Simulation summary

Within r²SCAN+rVV10, bis(tert-butylimido)bis(dimethylamido)molybdenum adsorbed on a full inhibitor layer of aniline (bound by aniline → C6H6N* + ½ H2; 2.7 per nm²), less one molecule per cell, on W (110), bare (surface cell area 1.48 nm²) is found to have a closest approach of the molecule's H to any surface W atom of 2.38 Å, a precursor Mo height above the top non-hydrogen atom of the undisturbed layer of 3.4 Å and a net QTAIM (Bader) charge of the adsorbed species of -0.04 e.